Computed values

With r²SCAN + Boltzmann transport with a constant mean free path, we obtain for Nb3Be2 in P4/mbm (r2SCAN structure) (remark: not checked against measurements) a three-axis-averaged transverse orbital Δρ/ρ(0) at Bℓ = 100 T nm (ℓ the mean free path) of 1.9 %, a three-axis-averaged transverse orbital Δρ/ρ(0) at Bℓ = 1000 T nm (ℓ the mean free path) of 42 %, an orbital Δρ∥/ρ0 averaged over three axes at Bℓ = 100 T·nm of 0.59 % and an orbital Δρ∥/ρ0 averaged over three axes at Bℓ = 1000 T·nm of 10 %.
With r²SCAN + Boltzmann transport with a constant mean free path, we obtain for tetragonal Pd2SrAs2 in I4/mmm, no. 139 (DFT-r2SCAN optimised crystal structure) (remark: not checked against measurements) a three-axis-averaged transverse orbital Δρ/ρ(0) at Bℓ = 100 T nm (ℓ the mean free path) of 0.60 %, a three-axis-averaged transverse orbital Δρ/ρ(0) at Bℓ = 1000 T nm (ℓ the mean free path) of 20 %, an orbital Δρ∥/ρ0 averaged over three axes at Bℓ = 100 T·nm of 0.20 % and an orbital Δρ∥/ρ0 averaged over three axes at Bℓ = 1000 T·nm of 8.4 %.
Calculations on cubic YB12 in Fm-3m, no. 225 (DFT-r2SCAN optimised crystal structure) with r²SCAN + Boltzmann transport with a constant mean free path (remark: not checked against measurements) yield a three-axis-averaged transverse orbital Δρ/ρ(0) at Bℓ = 100 T nm (ℓ the mean free path) of 0.32 %, a three-axis-averaged transverse orbital Δρ/ρ(0) at Bℓ = 1000 T nm (ℓ the mean free path) of 14 %, an orbital Δρ∥/ρ0 averaged over three axes at Bℓ = 100 T·nm of 0.16 % and an orbital Δρ∥/ρ0 averaged over three axes at Bℓ = 1000 T·nm of 5.4 %.
With HSE06 + Boltzmann transport with a constant mean free path, we obtain for La7Ir3 in P63mc (r2SCAN structure) (remark: not checked against measurements) a three-axis-averaged transverse orbital Δρ/ρ(0) at Bℓ = 100 T nm (ℓ the mean free path) of 6.9 %, a three-axis-averaged transverse orbital Δρ/ρ(0) at Bℓ = 1000 T nm (ℓ the mean free path) of 130 %, an orbital Δρ∥/ρ0 averaged over three axes at Bℓ = 100 T·nm of 2.6 % and an orbital Δρ∥/ρ0 averaged over three axes at Bℓ = 1000 T·nm of 32 %.
Calculations on Ni3Sn-type Rh3Mo (DFT-r2SCAN optimised crystal structure) with LAK + Boltzmann transport with a constant mean free path (remark: not checked against measurements) yield a three-axis-averaged transverse orbital Δρ/ρ(0) at Bℓ = 100 T nm (ℓ the mean free path) of 1.2 %, a three-axis-averaged transverse orbital Δρ/ρ(0) at Bℓ = 1000 T nm (ℓ the mean free path) of 37 %, an orbital Δρ∥/ρ0 averaged over three axes at Bℓ = 100 T·nm of 0.39 % and an orbital Δρ∥/ρ0 averaged over three axes at Bℓ = 1000 T·nm of 7.0 %.
With r²SCAN + spin-orbit coupling + Boltzmann transport with a constant mean free path, we obtain for BaRh2P2 in I4/mmm (r2SCAN structure) (remark: not checked against measurements) a three-axis-averaged transverse orbital Δρ/ρ(0) at Bℓ = 100 T nm (ℓ the mean free path) of 0.76 %, a three-axis-averaged transverse orbital Δρ/ρ(0) at Bℓ = 1000 T nm (ℓ the mean free path) of 31 %, an orbital Δρ∥/ρ0 averaged over three axes at Bℓ = 100 T·nm of 0.32 % and an orbital Δρ∥/ρ0 averaged over three axes at Bℓ = 1000 T·nm of 12 %.
With HSE06 + Boltzmann transport with a constant mean free path, we obtain for orthorhombic OsLu3 in Pnma, no. 62 (geometry optimized at the r²SCAN level, axis convention c < a < b) (remark: not checked against measurements) a three-axis-averaged transverse orbital Δρ/ρ(0) at Bℓ = 100 T nm (ℓ the mean free path) of 3.9 %, a three-axis-averaged transverse orbital Δρ/ρ(0) at Bℓ = 1000 T nm (ℓ the mean free path) of 95 %, an orbital Δρ∥/ρ0 averaged over three axes at Bℓ = 100 T·nm of 2.1 % and an orbital Δρ∥/ρ0 averaged over three axes at Bℓ = 1000 T·nm of 43 %.
Calculations on tetragonal Sn13Ni4Ca7 in P4/m, no. 83 (DFT-r2SCAN optimised crystal structure) with PBEsol + Boltzmann transport with a constant mean free path (remark: not checked against measurements) yield a three-axis-averaged transverse orbital Δρ/ρ(0) at Bℓ = 100 T nm (ℓ the mean free path) of 4.3 %, a three-axis-averaged transverse orbital Δρ/ρ(0) at Bℓ = 1000 T nm (ℓ the mean free path) of 84 %, an orbital Δρ∥/ρ0 averaged over three axes at Bℓ = 100 T·nm of 2.0 % and an orbital Δρ∥/ρ0 averaged over three axes at Bℓ = 1000 T·nm of 22 %.
Calculations on orthorhombic IrLuGe in Pnma, no. 62 (r²SCAN geometry, b < a < c setting) with PBEsol + Boltzmann transport with a constant mean free path (remark: not checked against measurements) yield a three-axis-averaged transverse orbital Δρ/ρ(0) at Bℓ = 100 T nm (ℓ the mean free path) of 0.69 %, a three-axis-averaged transverse orbital Δρ/ρ(0) at Bℓ = 1000 T nm (ℓ the mean free path) of 28 %, an orbital Δρ∥/ρ0 averaged over three axes at Bℓ = 100 T·nm of 0.41 % and an orbital Δρ∥/ρ0 averaged over three axes at Bℓ = 1000 T·nm of 12 %.
Calculations on tetragonal MoSi2 (DFT-r2SCAN optimised crystal structure) with LAK + Boltzmann transport with a constant mean free path (remark: not checked against measurements) yield a three-axis-averaged transverse orbital Δρ/ρ(0) at Bℓ = 100 T nm (ℓ the mean free path) of 0.51 %, a three-axis-averaged transverse orbital Δρ/ρ(0) at Bℓ = 1000 T nm (ℓ the mean free path) of 32 %, an orbital Δρ∥/ρ0 averaged over three axes at Bℓ = 100 T·nm of 0.011 % and an orbital Δρ∥/ρ0 averaged over three axes at Bℓ = 1000 T·nm of 0.41 %.
With HSE06 + Boltzmann transport with a constant mean free path, we obtain for tetragonal Be4B in P4/nmm, no. 129 (DFT-r2SCAN optimised crystal structure) (remark: not checked against measurements) a three-axis-averaged transverse orbital Δρ/ρ(0) at Bℓ = 100 T nm (ℓ the mean free path) of 0.23 %, a three-axis-averaged transverse orbital Δρ/ρ(0) at Bℓ = 1000 T nm (ℓ the mean free path) of 11 %, an orbital Δρ∥/ρ0 averaged over three axes at Bℓ = 100 T·nm of 0.087 % and an orbital Δρ∥/ρ0 averaged over three axes at Bℓ = 1000 T·nm of 4.5 %.
Calculations on hexagonal SnCaLi in P-6m2, no. 187 (DFT-r2SCAN optimised crystal structure) with r²SCAN + Boltzmann transport with a constant mean free path (remark: not checked against measurements) yield a three-axis-averaged transverse orbital Δρ/ρ(0) at Bℓ = 100 T nm (ℓ the mean free path) of 1.2 %, a three-axis-averaged transverse orbital Δρ/ρ(0) at Bℓ = 1000 T nm (ℓ the mean free path) of 32 %, an orbital Δρ∥/ρ0 averaged over three axes at Bℓ = 100 T·nm of 0.17 % and an orbital Δρ∥/ρ0 averaged over three axes at Bℓ = 1000 T·nm of 1.7 %.
Calculations on Laves phase Bi2Rb (DFT-r2SCAN optimised crystal structure) with PBEsol + Boltzmann transport with a constant mean free path (remark: not checked against measurements; without dispersion, so weakly bound layers or chains may lie too far apart) yield a three-axis-averaged transverse orbital Δρ/ρ(0) at Bℓ = 100 T nm (ℓ the mean free path) of 3.4 %, a three-axis-averaged transverse orbital Δρ/ρ(0) at Bℓ = 1000 T nm (ℓ the mean free path) of 79 %, an orbital Δρ∥/ρ0 averaged over three axes at Bℓ = 100 T·nm of 2.3 % and an orbital Δρ∥/ρ0 averaged over three axes at Bℓ = 1000 T·nm of 45 %.
Calculations on orthorhombic BiBa2Sb2 in Immm, no. 71 (relaxed using the r2SCAN functional, a the shortest axis and c the longest) with LAK + Boltzmann transport with a constant mean free path (remark: not checked against measurements; without dispersion, so weakly bound layers or chains may lie too far apart) yield a three-axis-averaged transverse orbital Δρ/ρ(0) at Bℓ = 100 T nm (ℓ the mean free path) of 2.3 %, a three-axis-averaged transverse orbital Δρ/ρ(0) at Bℓ = 1000 T nm (ℓ the mean free path) of 50 %, an orbital Δρ∥/ρ0 averaged over three axes at Bℓ = 100 T·nm of 1.3 % and an orbital Δρ∥/ρ0 averaged over three axes at Bℓ = 1000 T·nm of 28 %.
Calculations on tetragonal In2Au4Rb in I4/mcm, no. 140 (DFT-r2SCAN optimised crystal structure) with HSE06 + Boltzmann transport with a constant mean free path (remark: not checked against measurements) yield a three-axis-averaged transverse orbital Δρ/ρ(0) at Bℓ = 100 T nm (ℓ the mean free path) of 9.0 %, a three-axis-averaged transverse orbital Δρ/ρ(0) at Bℓ = 1000 T nm (ℓ the mean free path) of 160 %, an orbital Δρ∥/ρ0 averaged over three axes at Bℓ = 100 T·nm of 5.5 % and an orbital Δρ∥/ρ0 averaged over three axes at Bℓ = 1000 T·nm of 62 %.
Calculations on tetragonal Al2BaSi2 in I4/mmm, no. 139 (DFT-r2SCAN optimised crystal structure) with r²SCAN + Boltzmann transport with a constant mean free path (remark: not checked against measurements) yield a three-axis-averaged transverse orbital Δρ/ρ(0) at Bℓ = 100 T nm (ℓ the mean free path) of 2.1 %, a three-axis-averaged transverse orbital Δρ/ρ(0) at Bℓ = 1000 T nm (ℓ the mean free path) of 63 %, an orbital Δρ∥/ρ0 averaged over three axes at Bℓ = 100 T·nm of 0.28 % and an orbital Δρ∥/ρ0 averaged over three axes at Bℓ = 1000 T·nm of 4.9 %.
With PBEsol + Boltzmann transport with a constant mean free path, we obtain for orthorhombic Re2LaSi2 in Imma, no. 74 (relaxed using the r2SCAN functional, a the shortest axis and c the longest) (remark: not checked against measurements) a three-axis-averaged transverse orbital Δρ/ρ(0) at Bℓ = 100 T nm (ℓ the mean free path) of 1.8 %, a three-axis-averaged transverse orbital Δρ/ρ(0) at Bℓ = 1000 T nm (ℓ the mean free path) of 58 %, an orbital Δρ∥/ρ0 averaged over three axes at Bℓ = 100 T·nm of 0.79 % and an orbital Δρ∥/ρ0 averaged over three axes at Bℓ = 1000 T·nm of 18 %.
With PBEsol + Boltzmann transport with a constant mean free path, we obtain for cubic Zn7Mo in Fm-3m, no. 225 (DFT-r2SCAN optimised crystal structure) (remark: not checked against measurements) a three-axis-averaged transverse orbital Δρ/ρ(0) at Bℓ = 100 T nm (ℓ the mean free path) of 1.2 %, a three-axis-averaged transverse orbital Δρ/ρ(0) at Bℓ = 1000 T nm (ℓ the mean free path) of 40 %, an orbital Δρ∥/ρ0 averaged over three axes at Bℓ = 100 T·nm of 0.33 % and an orbital Δρ∥/ρ0 averaged over three axes at Bℓ = 1000 T·nm of 7.4 %.
With r²SCAN + spin-orbit coupling + Boltzmann transport with a constant mean free path, we obtain for tetragonal CdTi2 in I4/mmm, no. 139 (DFT-r2SCAN optimised crystal structure) (remark: not checked against measurements) a three-axis-averaged transverse orbital Δρ/ρ(0) at Bℓ = 100 T nm (ℓ the mean free path) of 1.4 %, a three-axis-averaged transverse orbital Δρ/ρ(0) at Bℓ = 1000 T nm (ℓ the mean free path) of 51 %, an orbital Δρ∥/ρ0 averaged over three axes at Bℓ = 100 T·nm of 0.52 % and an orbital Δρ∥/ρ0 averaged over three axes at Bℓ = 1000 T·nm of 17 %.
With HSE06 + Boltzmann transport with a constant mean free path, we obtain for hcp Sr in P63/mmc, no. 194 (DFT-r2SCAN optimised crystal structure) (remark: not checked against measurements) a three-axis-averaged transverse orbital Δρ/ρ(0) at Bℓ = 100 T nm (ℓ the mean free path) of 3.8 %, a three-axis-averaged transverse orbital Δρ/ρ(0) at Bℓ = 1000 T nm (ℓ the mean free path) of 88 %, an orbital Δρ∥/ρ0 averaged over three axes at Bℓ = 100 T·nm of 1.4 % and an orbital Δρ∥/ρ0 averaged over three axes at Bℓ = 1000 T·nm of 32 %.
With HSE06 + Boltzmann transport with a constant mean free path, we obtain for cubic SnPt2Sc in Fm-3m, no. 225 (DFT-r2SCAN optimised crystal structure) (remark: not checked against measurements; the lattice has imaginary phonons at 295 K in one or more functionals) a three-axis-averaged transverse orbital Δρ/ρ(0) at Bℓ = 100 T nm (ℓ the mean free path) of 1.7 %, a three-axis-averaged transverse orbital Δρ/ρ(0) at Bℓ = 1000 T nm (ℓ the mean free path) of 45 %, an orbital Δρ∥/ρ0 averaged over three axes at Bℓ = 100 T·nm of 0.90 % and an orbital Δρ∥/ρ0 averaged over three axes at Bℓ = 1000 T·nm of 19 %.
With LAK + Boltzmann transport with a constant mean free path, we obtain for tetragonal Ag2LaSi2 in I4/mmm, no. 139 (DFT-r2SCAN optimised crystal structure) (remark: not checked against measurements) a three-axis-averaged transverse orbital Δρ/ρ(0) at Bℓ = 100 T nm (ℓ the mean free path) of 0.64 %, a three-axis-averaged transverse orbital Δρ/ρ(0) at Bℓ = 1000 T nm (ℓ the mean free path) of 19 %, an orbital Δρ∥/ρ0 averaged over three axes at Bℓ = 100 T·nm of 0.41 % and an orbital Δρ∥/ρ0 averaged over three axes at Bℓ = 1000 T·nm of 14 %.
Calculations on LiAg2Ge in Fm-3m (r2SCAN structure) with r²SCAN + Boltzmann transport with a constant mean free path (remark: not checked against measurements) yield a three-axis-averaged transverse orbital Δρ/ρ(0) at Bℓ = 100 T nm (ℓ the mean free path) of 0.45 %, a three-axis-averaged transverse orbital Δρ/ρ(0) at Bℓ = 1000 T nm (ℓ the mean free path) of 20 %, an orbital Δρ∥/ρ0 averaged over three axes at Bℓ = 100 T·nm of 0.43 % and an orbital Δρ∥/ρ0 averaged over three axes at Bℓ = 1000 T·nm of 16 %.
Calculations on sylvanite AuAgTe4 (r²SCAN geometry, b < a < c setting) with PBEsol + Boltzmann transport with a constant mean free path (remark: not checked against measurements; without dispersion, so weakly bound layers or chains may lie too far apart; its Fermi surface is small, so slight doping could change this greatly; it has a gap, or nearly one, in some functional, so may be no metal) yield a three-axis-averaged transverse orbital Δρ/ρ(0) at Bℓ = 100 T nm (ℓ the mean free path) of 4.7 %, a three-axis-averaged transverse orbital Δρ/ρ(0) at Bℓ = 1000 T nm (ℓ the mean free path) of 230 %, an orbital Δρ∥/ρ0 averaged over three axes at Bℓ = 100 T·nm of 1.8 % and an orbital Δρ∥/ρ0 averaged over three axes at Bℓ = 1000 T·nm of 25 %.